Calculated properties

F in-diffusion at Al-terminated Al3Ti(110), 5.7 F/nm² (4/cell), weakest-bound adatom, surface → subsurface (≤ 2.15 Å deep), most stable site of each, rest on the surface by RPBE + harmonic transition-state theory on rescaled rev-vdW-DF2 geometries and vibrations (remark: not checked against measurements; a lower route may have been missed) -> log10 of the rate constant in s⁻¹ (200 °C) -18.2, log10 of the rate constant in s⁻¹ (300 °C) -12.8, log10 of the rate constant in s⁻¹ (400 °C) -9.0
first activated complex in the wet oxidation of the Ga-P bond of GaP cluster Ga(OH)2(H2O)-PH2 by H2O2 in aqueous solution, 4 further explicit waters, etchant at 1 mol/L, multistep oxidation; at this point: Ga-O forms and 2 H transfers by ωB97M-V/SMD//B3LYP-D4 -> Ga-P Wiberg bond order (bond to the leaving group) 0.95, intrinsic atomic orbital charge on the central Ga 1.05 e, intrinsic atomic orbital charge on the leaving P -0.21 e, Ga-O Wiberg bond order (forming bond) 0.30
pristine Pt(111), surface Pt atom (bonded to H and 9 Pt; level with the adsorbate-free surface's top heavy atom; one of 3 alike) beside the adsorbed product of the step Et* → CH2=CH2* + H* (earlier: Et is adsorbed alone), coverage = 0.94/nm2 by RPBE ΔSCF on r²SCAN+rVV10 geometries (remark: the program warned about the relaxation's electronic state; the product may have lower forms) -> core-level Pt 4f7/2 binding energy (from the Fermi level, calibrated to one measured line) 70.84 eV, core-level Pt 4f7/2 binding-energy shift (relative to the substrate's own line) -0.22 eV
IrCl3 adsorbed on Ir(111) with an O precoverage of 9.7 nm⁻², slab cell with a surface area of 1.03 nm² by r²SCAN+rVV10//rev-vdW-DF2 (remark: the same calculation in rev-vdW-DF2 missed its lab check on clean surfaces; the layer rearranges into a higher form than its reference, and a lower one may exist; the search may have missed a lower arrangement of the layer) -> adsorption energy (negative if bound) -3.10 eV
RhSi (rhodium monosilicide) in Pnma, No. 62, Ti substitutional on Rh by r²SCAN (remark: not checked against measurements) -> solution energy (against bulk Ti and bulk Rh) 1.06 eV
initially clean w-ZnO(10-10) after exchanging 3.0 O per nm² for 2 Br each, 1.34 nm² slab cell by RPBE//r²SCAN+rVV10 (remark: a rebuilt layer, which a real surface needn't reach) -> shift of the vacuum level from the unmodified surface (against the potential deep in the slab) 0.41 eV
the aqueous conversion of [Ce(C3H3O4)(H2O)7]³⁺ (tricapped trigonal prismatic, singlet, ligand bound by 2 carboxyl O, protonated at carboxyl O) to [Ce(C3H4O4)(OH)(H2O)6]³⁺ (square antiprismatic, singlet, ligand bound by 1 carboxyl O, protonated at carboxyl O ×2), balanced by liquid water; ligand, in any protonation state: malonate by PBE0-D3(BJ)/SMD//B3LYP-D4 with no outer waters (remark: not checked against measurements) -> standard Gibbs energy change at 25 °C 0.0 kJ/mol
surface step Ru(acac)2(CO)2* → Ru(CH3C(O)CHC(CH2)O)(acac)(CO)2* + H* on a slab of Ru(0001) carrying 12.6 preadsorbed Si atoms per nm², 1.59 nm² cell, acac: acetylacetonate by harmonic transition-state theory on RPBE//rev-vdW-DF2 (remark: the surface itself rearranges; an adsorbed state may be short-lived; the layer has a lower arrangement that the search missed; the search may have missed a lower arrangement of the layer; DFT didn't follow the whole path; may be too fast, as any rise to the separated fragments isn't counted; the reactant is unbound in this method, so this means little) -> log10 of the forward rate constant in s⁻¹ (200 °C) -7.6, log10 of the forward rate constant in s⁻¹ (300 °C) -4.4
the reactant complex of the gas-phase ligand exchange WHCl4 + BH3 → WH2Cl3 + BH2Cl, doublet by ωB97X-V -> W-Cl distance (bond that the reaction breaks) 2.30 Å, W-Cl Mayer bond order (bond that the reaction breaks) 1.16, B-H distance (bond that the reaction breaks) 1.31 Å, B-H Mayer bond order (bond that the reaction breaks) 0.51, W-H distance (bond that the reaction forms) 1.86 Å, W-H Mayer bond order (bond that the reaction forms) 0.41
amorphous In-Ga-Zn-O (In:Ga:Zn = 2:3:1), O atom (bonded to 1 In, 2 Ga and 1 Zn at 1.88 to 2.22 Å), pristine structure from quench run 3 by HSE06 on r²SCAN geometries (remark: such values missed their lab check; a learned potential made the glass) -> quadrupole coupling C_Q of ¹⁷O -2.13 MHz
gas-phase dissociative electron attachment e⁻ + SePhCl → SeCl + Ph⁻ by PBE0-D3(BJ)//ωB97X-D3(BJ) (remark: not checked against measurements) -> thermochemical threshold energy at 0 K 2.15 eV
single Pd adatom at a close-packed step of Al(100) by RPBE (remark: the same calculation in r2SCAN+rVV10 missed its lab check on metal adatoms) -> adsorption energy at the step's foot, from the free atom (negative if bound) -4.452 eV
4H-carborundum in P6_3mc, No. 186, Cl substitutional on C next to a C-on-Si antisite defect, hexagonal C site plus cubic (k) Si site, M(q = +1) = 0 μ_B, M(q = 0) = 1 μ_B by HSE (remark: depends on the cell's size; such energies were too low in their lab check) -> vertical photoionization energy (electron release from charge 0) 1.21 eV, vertical emission energy if radiative (hole capture at charge 0) 1.93 eV
β-Si3N4(0001) (NH2: 6.0 nm⁻², NH: 6.0 nm⁻²), band of the skeletal bend at C bonded to three C and Ru (mixed with the C-C stretch of CH2 bonded to two C; antisymmetric Ru-C stretch of CH bonded to two C and Ru; the lower in wavenumber of 2 such; one mode per cell) at the reacting site after the step N-H* + Ru(EtCp)(dmpd) → N-Ru(EtCp)* + Hdmpd (dmpd = 2,4-dimethylpentadienyl), 1.5 nm² per periodic cell by r²SCAN+rVV10 (remark: the product may have lower forms) -> share of the named motion in the band 24 %
diamond cubic elemental silicon in Fd-3m, No. 227, Na interstitial next to a substitutional Au atom, total spin moment of 1 μB in the +1 charge state and 0 μB in the 0 charge state by r²SCAN (remark: the spin is unsure; this method missed its lab check) -> transition level above valence band (+1/0) 0.15 eV, transition level below conduction band (+1/0) 0.62 eV
4-atom Co cluster on hydroxylated monoclinic HfO2(-111), with 2.3 terminal OH and 2.3 bridging OH per nm², most favorable adsorption geometry found, cluster unreacted with the surface by r²SCAN+rVV10 (remark: this method missed its lab check; rests on an intact structure that is metastable against reacting with the surface) -> energy to detach one atom as an isolated adatom 1.19 eV
ZrN (zirconium(III) nitride) in Fm-3m, No. 225, stretched along [210], otherwise unconstrained by r²SCAN -> shortest Zr-N distance (among the unstrained crystal's neighbours, at the highest stress) 2.24 Å, longest Zr-N distance (among the unstrained crystal's neighbours, at the highest stress) 2.56 Å
Fe at the Mo/β-Si3N4 coincidence phase boundary, (110) plane of Mo against (0001) plane of β-Si3N4, area per solute 1.05 nm², supercell with 15:2 surface cells, rotation angle 19.5°, in-plane strains in Si3N4 of 3.6% and 1.5% by RPBE (remark: the same calculation in r2SCAN missed its lab check; an idealized interface, with no sites tried inside the Si3N4; the fracture surfaces are metastable; the parted face has a broken bond, near which the guest sits; includes a transfer of charge that parted faces wouldn't have) -> Rice-Wang change in the work of separation per solute atom (negative if embrittling) (solute on the Si3N4 fracture surface) -0.23 eV
the gas-phase protolysis RhF6 + CH3SH → Rh(CH3S)F5 + HF by ωB97X-D3(BJ) -> H-F distance (new bond in the second product) 0.93 Å, H-F Mayer bond order (new bond in the second product) 0.97
Rh(CH3)(CO)2* + H* → Rh(CO)2* + CH4* on Rh(100) by optB88-vdW//rev-vdW-DF2 (remark: the same calculation in rev-vdW-DF2 missed its lab check; the saddle is only one stage's, and another may be higher; DFT didn't follow the whole path) -> activation barrier from the separately adsorbed reactants 0.49 eV
single Na atom on a free-standing 1H-MoS2 sheet one layer thick, with one S vacancy on its upper face, stretched 6% biaxially, activated state for permeation through the membrane by r²SCAN+rVV10 -> height above the sheet's mid-plane -0.72 Å, Bader charge of Na 0.81 e, Hirshfeld moment of Na 0.03 μB, net spin moment 1 μB, shortest Na-S distance 2.38 Å, shortest Na-Mo distance 2.59 Å
h-BN in P63/mmc, C on B's site next to Mg on B's site, at the measured lattice, charge +1, spin 1/2, about C1 symmetry, nucleus: B with 3 N at 1.42 to 1.44 Å, 1.42 Å from the atom with the most spin by r²SCAN on HSE06 geometries (remark: in a test radical the isotropic part was over 25% off the all-electron value) -> isotropic ¹¹B hyperfine coupling a -18.3 MHz, axial ¹¹B hyperfine coupling b (A∥ = a + 2b) 3.26 MHz
freestanding Hf0.5Zr0.5O2 membrane with (101) faces and 6 cation layers, derived from the tetragonal P42/nmc polymorph, indexed on a 3.6 × 3.6 × 5.2 Å cell, Hf and Zr in alternate planes, bare, 2 Nd for Hf and 1 O vacancy per 45 Å² cell, dopants in the second cation layer by r²SCAN on r²SCAN+rVV10 geometries (remark: the same calculation in r2SCAN+rVV10 missed its lab check; the doped film is only metastable; includes the doped film's leaving its phase with the dopants in the middle) -> segregation energy from the film's middle (negative if favorable) -0.070 eV per Nd
ordered Mg0.5Zn0.5Se in P-4m2, No. 115, Sb substitutional on Se, ordered alloy by r²SCAN+rVV10 with HSE06 band edges (remark: this method missed its lab check on levels) -> zero phonon line (hole capture at charge -1) 1.61 eV, relaxation energy (hole capture at charge -1) 0.42 eV, mean phonon energy (hole capture at charge -1) 28 meV, lower bound on the Huang Rhys factor (hole capture at charge -1) 14.8, classical barrier to nonradiative capture (hole capture at charge -1) 0.83 eV, emission width at 300 K (hole capture at charge -1) 0.36 eV
gaseous Ir(iPr-amd)(C2H4), name: (N,N'-diisopropylacetamidinato)(ethylene)iridium by ωB97M-V without VV10//ωB97X-D3(BJ) -> dipole moment 3.08 D
amorphous InGaZnO4 with 6.9 OH per nm², band of the Ga-O stretch of OH bonded to Ga (the higher in wavenumber of 2 such; one mode per cell) at the reacting site after the step O-ZrCl3* + H2O → O-ZrCl2(OH)* + HCl (earlier: ZrCl4 binds at O-H and loses Cl as HCl), 1.2 nm² cell by r²SCAN+rVV10 (remark: not checked against measurements; one small patch, and a learned potential made the glass; other bonds also changed, which the equation doesn't show; the product may have lower forms) -> infrared intensity (per cell, field normal to the surface) 0.3 km/mol
ordered Hf0.5Zr0.5O2 in Pc, No. 7, Hf monovacancy next to a W substitutional on Hf, polar orthorhombic phase, Hf and Zr in alternate (001) planes, charge -3, spin 1/2, about C1 symmetry, nucleus: O with 1 W at 2.07 Å, 2 Zr at 2.16 to 2.35 Å and 1 Hf at 2.29 Å, 2.07 Å from the atom with the most spin by PBEsol on HSE06 geometries -> isotropic ¹⁷O hyperfine coupling a 1.79 MHz, axial ¹⁷O hyperfine coupling b (A∥ = a + 2b) -4.44 MHz, quadrupole coupling eQVzz/h of ¹⁷O -1.87 MHz, net spin on the atom (in its Voronoi cell) 0.042 electrons
a Si dangling bond (backed by three O) near the interface of SiO2 on Si0.75Ge0.25(110) strained to Si, 4.3 Å into the amorphous SiO2 from interface 2, total charge 0, reaction: Si-H + NH3 → Si-NH2 + H2 by HISS (remark: one path at one site in one model; an end point may not be fully relaxed; may include a change elsewhere in the stack; more than one step, with one saddle converged; the path dips below its end; not checked against measurements) -> reverse barrier 1.76 eV
C (carbon) in Fd-3m, No. 227, substitutional Ni atom, charge -2, spin 1, about C3v symmetry, nucleus: Ni with 4 C at 1.77 to 1.78 Å, part of the defect and with the most spin by DD-PBE0 on HSE06 geometries (remark: transition-metal guests' couplings missed their lab check; the orbital term is left out, and may be large) -> axial ⁶¹Ni hyperfine coupling b (A∥ = a + 2b) 25.6 MHz
the sublimation 1/2 In2(C2H6NO)2(Et)4(s) → InC6H16NO(g) (C2H6NO has SMILES NCC[O-]), molecular crystal, space group P21/c, 2 formula units per primitive cell, hypothetical packing copied from the Al analogue by PBE0-D4//rev-vdW-DF2 (remark: the same calculation in rev-vdW-DF2 missed its lab check on differences between like compounds) -> static sublimation energy (no vibrations) 133.0 kJ/mol, sublimation enthalpy at 298 K 128.9 kJ/mol
short-circuited Al(001)/PbZr0.5Ti0.5O3(001)/Al(001) capacitor with a tetragonal P4mm film, 16 cation planes thick, ending in (Zr,Ti)O2 below and PbO above, ordered alloy, fcc Al strained to fit the film, abrupt single-domain model by RPBE on r²SCAN+rVV10 geometries (remark: not checked against measurements; an electrode reconstructed; carriers spilled into the film in r2SCAN+rVV10, so barriers and fields reflect a pinned band edge, not the interface) -> difference between the polarities in the two interfaces' mean electron barrier (polarized up minus down) -0.56 eV
free-standing TiO2(001) (α-PbO2-type parent phase, Pbcn, No. 60, thickness of 6 cation layers), Miller indices referred to a 4.5 × 5.5 × 4.9 Å cell, 2×1 surface cell, 3 H2O adsorbed per 50 Å² cell on each surface by one-shot HSE06 on r²SCAN+rVV10 orbitals and geometries (remark: the same calculation in r2SCAN+rVV10 missed its lab check) -> surface energy (mean of both faces, relative to the crystal and free H2O at 0 K) 0.1 J/m2, energy change from the bare film (per H2O taken up, negative if favorable) -1.106 eV